Calculated properties

According to r²SCAN+rVV10, layered hexagonal (held flat) Al0.75Sc0.25N with Gd on 4.17% of the cation sites (stress-free, one quasi-random Al34Sc12Gd2N48 cell) has a cell volume per cation of 21.91 Å^3 and a c/a of 1.263.
According to r²SCAN on r²SCAN+rVV10 geometries, a substrate-free HfO2 film 8 cation layers thick, cut parallel to the (112) plane of the tetragonal P42/nmc crystal (indices for (a, b, c) = (3.6, 3.6, 5.2) Å, substitutional NH on O sites, 3 per 36 Å² on each side) (remark: not checked against measurements) has an E_surf (mean of both faces, relative to the crystal and free NH3 and H2O at 0 K) of 2.91 J/m2, a formation energy relative to bulk monoclinic P21/c and gas-phase NH3 and H2O at 0 K of 973.9 meV per cation, a relative energy of the parent bulk polymorph, referenced to bulk monoclinic P21/c of 147.5 meV per cation and a ΔE per O → NH substitution vs. the bare slab (NH3 in, H2O out, negative if favorable) of 0.816 eV.
According to r²SCAN+rVV10, Hf0.5Zr0.5O2:Ti (Pca2₁, Ti on 6.25% of cation sites) ((001) film, equibiaxial strain 0%, one SQS realization, cell contents Hf15Zr15Ti2O64) (remark: not checked against measurements) has a cell parameter a of 5.243 Å, a lattice constant b of 5.019 Å and a cell length c of 5.049 Å.
At the RPBE on r²SCAN+rVV10 geometries level, one Rh atom on free-standing pristine monolayer 1T-HfSe2 (remark: the same calculation in r2SCAN+rVV10 missed its lab check; may not be converged) shows an energy at the penetration transition state, referenced to the free atom of -2.20 eV.
According to harmonic transition-state theory on RPBE//rev-vdW-DF2, the transfer of a single bromine atom from adsorbed Al(CH3CH(CH2)CH3)Br2 to the aluminum-terminated Al3Ti(110) surface leaving adsorbed Al(CH3CH(CH2)CH3)Br has a log10 kf(200 °C) in s⁻¹ of 11.8, a log10 kf(300 °C) in s⁻¹ of 11.9, a log10 kf(400 °C) in s⁻¹ of 12.0, a 300 °C reverse rate constant per site at unit coverages, log10(k/s⁻¹) of 10.9 and a log10 of the reactive sticking coefficient at 300 °C of -0.1.
According to r²SCAN + T-matrix and Boltzmann transport, a substitutional nitrogen impurity at the oxygen site (N_O) in MgO (charge state +1, 2 unpaired electrons, free-carrier scattering neglected) (remark: this method missed its lab check on dopants that give free carriers; the defect's scattering is probably a little low; leaves out scattering by the defect's spin or reorientation) has a critical defect concentration for a 10% drop in κL at 300 K of 3e+19 cm^-3 and a critical defect concentration for a 50% drop in κL at 300 K of 4.1e+20 cm^-3.
At the r2SCAN level, the T2-type planar fault (I3) lying on (0001) in hexagonal Ru [P6_3/mmc, hexagonal] (remark: not checked against measurements) shows a planar fault energy of 822 mJ/m² and an unrelaxed fault energy of 900 mJ/m².
According to rev-vdW-DF2//r²SCAN+rVV10, the reaction O-H* + Ru(EtCp)2 → O-Ru(EtCp)* + EtCpH (Ru(EtCp)2 = bis(ethylcyclopentadienyl)ruthenium) at a full inhibitor layer of acetic acid (bound by AcOH + OH* → C2H3O2* + H2O; 5.4 per nm²) on a-Al2O3 with a surface OH coverage of 7.2 per nm² (surface cell area 1.11 nm²) (remark: not checked against measurements; from a constrained structure, not a true saddle; one patch of a glass that a learned potential made; the reference layer relaxed to a lower form; the slab has a lower form) has a saddle-point energy relative to the isolated reactants of 5.47 eV and a shift of the transition-state energy by the inhibitor, inhibited less uninhibited surface, each at its best site of 4.53 eV.
According to HSE06 on r²SCAN geometries, an O atom (bonded to 3 Ga; 3.97 Å from the defect) at interstitial H (charge -1; as H on metal; nearest metals Ga at 1.6 Å, Ga at 2.1 Å, Ga at 3.0 Å, Ga at 3.1 Å and Zn at 3.3 Å) in amorphous Ga-Zn oxide (Ga:Zn = 5:1) (remark: such values missed their lab check; a learned potential made the glass; usually not the lowest form at this charge; includes a lasting rearrangement of the glass) has a nuclear quadrupole coupling constant C_Q of ¹⁷O of 3.31 MHz.
At the rev-vdW-DF2 level, CH3CHNHCH3 on Ir(111) shows a d_min(C–Ir), adsorbate C to surface Ir of 2.12 Å, a d_min(N–Ir), adsorbate N to surface Ir of 2.14 Å, a C-C bond length of the adsorbed species of 1.52 Å and a r_max(C–N), adsorbate-internal bonds of 1.50 Å.
At the ωB97M-V//ωB97X-D3(BJ) level, the gas-phase reaction e + Ga(SiCl3)Cl2 → SiCl3⁺ + GaCl2 + 2e (remark: not checked against measurements) shows a 0 K thermochemical threshold energy of 10.62 eV.
According to ωB97M-V/SMD//B3LYP-D4, Si(CH2SiH3)(OH)2-NHSiH3 (SiCN cluster model) + HF + H3O⁺ at TS1 of aqueous Si-N bond cleavage (3 further explicit waters, etchant at 1 mol/L, its parts already together, associative path; at this point: Si-F forms) has a Si-N Wiberg bond order (bond to the leaving group) of 0.51, an IAO-derived charge of the silicon center of 1.78 e, a partial charge on the leaving nitrogen from intrinsic atomic orbital analysis of -0.94 e and a Wiberg bond index of the forming Si–F bond of 0.14.
At the DD-RSH-CAM level, interstitial N in ZnInGaO4 [R3m] (remark: a lower state may be missing; the host's gap may be too wide; this method missed its lab check) shows an E(+3/+2) - E_VBM of 2.01 eV, an E_CBM - E(+3/+2) of 2.46 eV, an E(+2/+1) - E_VBM of 2.68 eV, an E_CBM - E(+2/+1) of 1.78 eV, an E(+1/0) - E_VBM of 3.41 eV and an E_CBM - E(+1/0) of 1.06 eV.
At the RPBE level, Si [Fd-3m] (under a constant hydrostatic pressure of 8 GPa, in tension along [111], other stresses relaxed, stress and strain counted from the hydrostatic state) shows a true stress in tension at 15% strain of 24.2 GPa, a true stress in tension at 17.5% strain of 25.7 GPa, a true stress in tension at 20% strain of 26.3 GPa, a true stress in tension at 22.5% strain of 26.4 GPa, a true stress in tension at 25% strain of 25.9 GPa and a true stress in tension at 27.5% strain of 24.9 GPa.
At the ωB97M-V//ωB97X-D3(BJ) level, the gas-phase dissociative ionization e⁻ + ZrCl3(OEt) → ZrCl2(OEt)⁺ + Cl + 2 e⁻ (remark: not checked against measurements) shows a 0 K thermochemical threshold energy of 12.06 eV.
According to rev-vdW-DF2//r²SCAN+rVV10, AlMe2Cl adsorbed on fluorinated rutile GeO2(110), with 5.6 terminal F and 5.6 bridging F per nm² (molecular adsorption, coverage 0.93 nm⁻²) (remark: not checked against measurements; the gap nearly closes, so it's sensitive to the cell and method; depends on the slab's thickness; counts from the monomer, though the vapour can be largely dimers; at best metastable, as a reacted form is lower in r2SCAN+rVV10) has an adsorption energy, negative when adsorption is favourable of -0.90 eV.
At the scalar-relativistic ωB97M-V level, the isolated neutral N–Cd diatomic system (lowest electronic state found, head-on collision, vs. center-of-mass energy) (remark: not checked against measurements) shows a closest-approach distance at 1 eV of 1.820 Å, a closest-approach distance at 3 eV of 1.615 Å, a closest-approach distance at 10 eV of 1.362 Å, a closest-approach distance at 30 eV of 1.119 Å, a closest-approach distance at 100 eV of 0.856 Å and a closest-approach distance at 300 eV of 0.644 Å.
According to PBE0-D3(BJ)//ωB97X-D3(BJ), the gas-phase ion-pair dissociation e⁻ + PtOBr2 → PtBr2⁺ + O⁻ + e⁻ (remark: not checked against measurements; a ground state's spin is unsure) has a 0 K thermochemical threshold energy of 11.21 eV.
At the r²SCAN with spin–orbit coupling + Boltzmann transport with a constant mean free path level, orthorhombic Li4Ba3Bi4 [Immm, orthorhombic] (structure optimized with r2SCAN, axes chosen so that c > b > a) (remark: not checked against measurements; without dispersion, so weakly bound layers or chains may lie too far apart) shows an orbital contribution to the transverse MR ratio (3-axis avg., B·λ = 100 T·nm) of 2.2 %, an orbital contribution to the transverse MR ratio (3-axis avg., B·λ = 1000 T·nm) of 100 %, a three-axis-averaged longitudinal orbital magnetoresistance at Bλ = 100 T·nm of 0.49 % and a three-axis-averaged longitudinal orbital magnetoresistance at Bλ = 1000 T·nm of 7.4 %.
According to ωB97M-V//r²SCAN+rVV10, the etch step (*N)2SiF2 + Cl2(g) → (*N)SiClF2 + *NCl (Cl2 breaking the Si-N back bond; once the site has reacted with 1 HF; the site also has a dative bond to *NH2) on β-Si3N4 (0001) slab with 6.0 surface NH2 and 6.0 surface NH per square nanometer (1.50 nm² supercell) (remark: r2SCAN+rVV10 missed its lab check on barriers; a higher saddle may lie on the way; a lower path may exist) has a barrier height measured from the adsorbed state of 1.34 eV, a ΔETS (relative to the separated reactants) of 1.15 eV, a backward barrier from an intermediate of 1.29 eV and an effective barrier, defined as the largest rise from any state to a later state of 1.34 eV.
At the r2SCAN level, orthorhombic NiSi [Pnma, orthorhombic] (MnP structure with b < a < c, under (100) biaxial tension, equal in-plane strains, zero out-of-plane normal stress) shows a smallest elastic wave modulus when biaxially strained by 6% of 27.2 GPa.
At the HSE06 (partly with r²SCAN force constants) + T-matrix and Boltzmann transport level, C on N's site in BN [F-43m] (charge -1, no free-carrier scattering, 1e20 defects/cm³) (remark: the same calculation in r2SCAN missed its lab check on dopants that give free carriers; the defect's scattering is probably a little low) shows a 200 K lattice thermal conductivity of 1790 W/(m K), a 400 K lattice thermal conductivity of 652 W/(m K) and a 600 K lattice thermal conductivity of 458 W/(m K).
At the harmonic transition-state theory on r²SCAN+rVV10//rev-vdW-DF2 level, the splitting of CH2NH2* into CH2* and NH2* on the CoSi2(111) surface with silicon as the outermost layer (remark: the same calculation in rev-vdW-DF2 missed its lab check on barriers) shows a log10 kf(200 °C) in s⁻¹ of 7.0, a log10 kf(300 °C) in s⁻¹ of 8.2, a log10 kf(400 °C) in s⁻¹ of 9.0 and a 300 °C reverse rate constant per site at unit coverages, log10(k/s⁻¹) of -1.3.
At the harmonic transition-state theory on r²SCAN+rVV10//rev-vdW-DF2 level, surface decomposition of SiHCl* to SiH* + Cl* on the Si termination of NbSi2(10-12) (remark: the same calculation in rev-vdW-DF2 missed its lab check on barriers; the saddle is mainly another motion than the bond's breaking) shows a log10 kf(200 °C) in s⁻¹ of 7.9, a log10 kf(300 °C) in s⁻¹ of 8.7, a log10 kf(400 °C) in s⁻¹ of 9.3 and a 300 °C reverse rate constant per site at unit coverages, log10(k/s⁻¹) of 3.8.